{"formula": "Al_Cu substitution at the (101)[010] STGB in θ-CuAl2", "case": "solute coverage 1.08 atoms/nm²", "xc": "r²SCAN", "remark": "not checked against measurements; a lower structure of the clean boundary exists; the solute's site lies off the boundary plane", "segregation energy from the same sort of site in bulk CuAl2 (negative if bound) at the most stable site [eV]": -0.02}